Computed values

Within r2SCAN meta-GGA, Zr2RhZn (P4/mmm) is found to have an elastic constant (C11) of 185 GPa, an elastic constant (C12) of 135 GPa, an elastic constant (C13) of 113 GPa, an elastic constant (C33) of 173 GPa, an elastic constant (C44) of 34.8 GPa and an elastic constant (C66) of 54.0 GPa.